First-principles data

(OH + H)/Si0.5Ge0.5(100) (one Si–OH and one Ge–H per dimer, alternate sides of the row), etch step (*Ge)(*GeH)(*Si)Si(OH) + HBr(g) → (*Ge)(*Si)SiBr(OH) + *GeH2 (HBr breaking the Si-Ge dimer bond), central Si, starting bonds to O/Si/Ge/Ge = 1.66/2.36/2.40/2.46 Å, dissociation of the 2.46 Å bond, 1.22 nm² per cell / r²SCAN+rVV10 (remark: one random arrangement of the alloy) / zero-point correction to the adsorption energy before reaction: 0.04 eV / zero-point correction to the reaction energy (from the separated reactants to the product): 0.07 eV
rutile SnO2 [P42/mnm], Co on Sn's site, charge 0, spin 1/2, about D2h symmetry, nucleus: O with 1 Co at 1.93 Å and 2 Sn at 2.08 to 2.09 Å, 1.93 Å from the atom with the most spin, mean of 4 alike / r²SCAN on HSE06 geometries / quadrupole coupling eQVzz/h of ¹⁷O: 7.66 MHz / net spin on the atom (in its Voronoi cell): 0.001 electrons
bixbyite Y2O3, hafnium dopant on an yttrium site complexed with an interstitial hydrogen atom, charge -1, spin 1/2, on the Y site with 6 O at a mean 2.28 Å, about C1 symmetry, nucleus: Y with 6 O at 2.27 to 2.36 Å, 3.81 Å from the atom with the most spin / HSE06 hybrid DFT (remark: hardly checked against measurements for such a metal; the orbital term is left out, and may be large; the isotropic part lacks core polarization) / isotropic ⁸⁹Y hyperfine coupling a: -30.9 MHz / axial ⁸⁹Y hyperfine coupling b (A∥ = a + 2b): -1.49 MHz
TaC [Fm-3m], Sb on C's site, rich limits set by the pure elements or spontaneous vacancies, ignoring other compounds / PBEsol on r²SCAN geometries (remark: not checked against measurements; may not be converged with the cell's size) / solution energy (Ta-rich, Sb from bulk Sb): 7.74 eV / solution energy (C-rich, Sb from bulk Sb): 8.17 eV
clean C54 TiSi2(001) surface, N atom (bonded to C and W, and to Ti of the surface) of intact adsorbed W(NtBu)2(NMe2)2, surface coverage 0.64 nm⁻² / PBEsol ΔSCF on r²SCAN+rVV10 geometries (remark: not checked against measurements; the thin slab distorts; the surface is metastable, as it has a lower form; partly dissociated, with a bond stretched by over 18%; a bond of the surface opens) / core-level N 1s binding-energy shift (relative to N bonded to C and W in gaseous W(NtBu)2(NMe2)2, after adding the adsorbate-free surface's work function): -1.78 eV
amorphous oxide of In and Zn in the atomic ratio 2:1, Zn atom (bonded to 4 O; 2.64 Å from the defect) at an O vacancy holding two H (charge 0; as two H on metals; the missing O was bonded to 1 In and 2 Zn; nearest metals Zn at 2.0 Å, In at 2.1 Å, Zn at 2.3 Å, In at 3.4 Å and In at 3.4 Å) / HSE06 on r²SCAN geometries (remark: such values missed their lab check; a learned potential made the glass) / quadrupole coupling C_Q of ⁶⁷Zn: 31.9 MHz
CoCp2 adsorbed on bare Al(111), undissociated, 0.91 molecules/nm² / r²SCAN+rVV10 / deformation energy of the surface: 0.00 eV / deformation energy of the adsorbate: 0.02 eV / interaction energy of the deformed adsorbate and surface: -0.74 eV / nonlocal dispersion term of the adsorption energy: -0.37 eV
amorphous oxide of In and Zn in the atomic ratio 1:5, Zn atom (bonded to 4 O; 3.84 Å from the defect) (the higher in coupling of 2 such) at interstitial H (charge -1; as a hydroxyl; nearest metals Zn at 2.0 Å, Zn at 2.3 Å, Zn at 2.5 Å, Zn at 2.5 Å and Zn at 2.8 Å) / LAK on r²SCAN geometries (remark: such values missed their lab check; a learned potential made the glass; it may ionize in a larger cell; metals trap two of the electrons, and in HSE06 such forms are almost never as stable as charge +1) / quadrupole coupling C_Q of ⁶⁷Zn: 29.1 MHz
exchange reaction RhCl(PF3)2(g) + SiH2I2(g) → RhI(PF3)2(g) + SiH2ClI(g) / ωB97M-V//ωB97X-D3(BJ) (remark: not checked against measurements) / reaction enthalpy at 298 K: -47.7 kJ/mol / Gibbs energy of reaction at 100 °C and 1 bar: -47.8 kJ/mol / Gibbs energy of reaction at 200 °C and 1 bar: -47.8 kJ/mol / Gibbs energy of reaction at 300 °C and 1 bar: -47.9 kJ/mol / Gibbs energy of reaction at 400 °C and 1 bar: -47.9 kJ/mol
gaseous InMeF2, name: difluoro(methyl)indium / G0W0@ωB97X-D3(BJ)//ωB97X-D3(BJ) / binding energy of occupied level 1 (counted from the highest, with levels of like energy grouped): 11.8 eV
the reaction IrCp(CO)2* → IrCp(CO)* + CO* on Ir(211) precovered with 7.7 CO per nm², 1.82 nm² cell / harmonic transition-state theory on r²SCAN+rVV10//rev-vdW-DF2 (remark: the same calculation in rev-vdW-DF2 missed its lab check on clean surfaces' barriers; may be too fast, as any rise to the separated fragments isn't counted) / log10 of the reaction probability per collision from the gas (300 °C, if the layer doesn't block it): 0.0
BiSbTe3 [P2/m, monoclinic], magnesium dopant on a bismuth site, ordered compound, μ_i set to the pure elements / r²SCAN+rVV10 with HSE06 band edges (remark: an unsure finite-size correction; not checked against measurements) / formation energy with Fermi level in mid gap: -1.39 eV / most stable charge with Fermi level in mid gap: -1 e
amorphous oxide of Ga and Zn in the atomic ratio 5:1, Zn atom (neighbours O at 1.93, 1.99, 2.00, 2.18 and 2.33 Å; nearest metal Ga at 2.97 Å; 5.13 Å from the defect) at an O vacancy (charge +1; the missing O was bonded to 3 Ga; nearest metals Ga at 1.9 Å, Ga at 2.1 Å, Ga at 2.9 Å, Ga at 3.0 Å and Zn at 3.5 Å) / HSE06 on r²SCAN geometries (remark: a learned potential made the glass; this form is never the stable one in HSE06) / net s spin on the atom (in its PAW sphere): 0.003 electrons / net p spin on the atom (in its PAW sphere): 0.002 electrons / net d spin on the atom (in its PAW sphere): 0.001 electrons
amorphous oxide of In and Zn in the atomic ratio 1:3, In atom (bonded to 5 O at 2.10 to 2.20 Å), quenched sample no. 6, free of defects / r²SCAN with semicore states (remark: such values missed their lab check, which had only other elements; a learned potential made the glass) / quadrupole coupling C_Q of ¹¹⁵In: -134 MHz
the first transition state in the aqueous cleavage of the Si-O bond of Si(CH3)(OH)2-OH (a cluster model of a low-k organosilicate) by acid hydrolysis with H3O⁺, 3 further explicit waters, etchant at 1 mol/L, associative path; at this point: Si-O forms and H transfer / ωB97M-V/SMD//B3LYP-D4 / Si-O Wiberg bond order (bond to the leaving group): 0.52 / intrinsic atomic orbital charge on the central Si: 1.81 e / intrinsic atomic orbital charge on the leaving O: -0.74 e / Si-O Wiberg bond order (forming bond): 0.22
Ge vacancy near the interface between SiO2 and relaxed Si0.25Ge0.75(001), at a depth of 6.1 Å in the Si0.25Ge0.75 from interface 2, with 3 Ge + 1 Si as nearest neighbors / HSE06 hybrid DFT (remark: one site in one model) / net spin moment (charge state -1): 1 μB / shortest distance across the vacancy, Si-Ge (charge state -1): 2.86 Å / largest Hirshfeld spin of one atom, on Ge (charge state -1): 0.39 μB
MoO2Br2(ads) → MoO2Br(ads) + Br(ads) on Mo(110) at a B precoverage of 23.2 nm⁻², cell cross-section 1.12 nm^2 / rev-vdW-DF2 (remark: this method missed its lab check on clean surfaces' barriers; the saddle has no imaginary mode on a rigid slab) / energy of the transition state relative to the gas-phase reactant: -1.94 eV / energy of the transition state less that on the clean surface, both relative to the gas: 3.24 eV
Ge(100)-p(2×2) (clean, buckled dimers), band of the symmetric C-H stretch of CH3 bonded to C (4 modes per cell) at the reacting site after the step Hf(NEtMe)4 → Hf(NEtMe)3* + NEtMe*, supercell cross-section 1.3 nm² / rev-vdW-DF2 (remark: the product may have lower forms) / mean length of the stretching bonds: 1.104 Å
unpassivated InP(110) surface, etch step *PH2 + *PH → *P + PH3(g) (PH3 forming from PH2 and a neighbouring PH; once the site has reacted with 3 HCl), 1.47 nm^2 surface supercell / HSE06-D3(BJ)//r²SCAN+rVV10 (remark: not checked against measurements; the initial surface may have a lower form; the reference surface relaxed to a lower form) / reaction energy (to the separated products): 1.52 eV / reaction energy (to the adsorbed products, before desorption): 0.18 eV
diamond(111), with one H on each top C atom, ordered monolayer of the alkyne C6H10 (C-H* + R-C≡CH → C-CH=CHR*, R = butyl), 5.21 molecules per nm², 2 per cell / optB88-vdW on rev-vdW-DF2 geometries (remark: this kind of calculation missed its lab check; such changes were mostly too negative) / change in work function on coating (the step in the vacuum level, with no band bending): -0.42 eV
Al2SbAs [P-4m2], interstitial Ni, an ordered alloy / r²SCAN+rVV10 with HSE06 band edges (remark: a lower state may be missing) / lowest stable charge: 0.00 e
amorphous Ga-Zn oxide (Ga:Zn = 1:5), Zn atom (bonded to 4 O at 1.87 to 2.09 Å), defect-free, quenched sample 7 / r²SCAN with semicore states (remark: such values missed their lab check; a learned potential made the glass) / quadrupole coupling C_Q of ⁶⁷Zn: -25.9 MHz
NiAl [Pm-3m, cubic], lanthanum dopant on an aluminum site, chemical potentials bounded by the elemental phases or spontaneous vacancy formation, competing compounds not considered / r2SCAN meta-GGA (remark: not checked against measurements) / solution energy (Ni-rich, La from bulk La): 2.86 eV / solution energy (Al-rich, La from bulk La): 3.92 eV
fluorinated monoclinic HfO2(-111), with 18.3 F per nm², surface Hf atom (bonded to 4 F and 4 O; 2.2 Å below the adsorbate-free surface's top heavy atom; one of 2 alike) beside reacted SF4 (split into F3S (with no bond to the surface) and F (on Hf)), coverage 0.76 per nm² / r²SCAN on r²SCAN+rVV10 geometries (remark: the surface is metastable, as it has a lower form; other products may be lower) / Bader charge of Hf (ground state): 2.73 e / Bader charge of Hf (with the core hole, counting its charge): 2.93 e / range of the initial-state Hf 4f7/2 shifts over the like atoms (highest less lowest): 0.09 eV